First-principles data

NaCl-type LaO, +1.5% biaxial strain in the (001) plane | PBEsol | room-temperature resistivity: 16.8 μΩ cm; vs observed: unstrained LaO (NaCl type, Fm-3m): resistivity 270 μΩ cm (300 K)